Mn₉Co₂Pt (P3̄m1, #164)
functional: AM05
remark: doubtful: it includes the strain energy of another functional's geometry
ΔH_mix relative to Mn₃Co (Pm3̄m) and Mn₃Pt (Pm3̄m): 15.09 meV atom⁻¹

Mn₉CoPt₂ (P3̄m1, #164)
functional: DFT-PBEsol
remark: not the ground state; doubtful
ΔH_mix relative to Mn₃Co (Pm3̄m) and Mn₃Pt (Pm3̄m): 5.669 meV atom⁻¹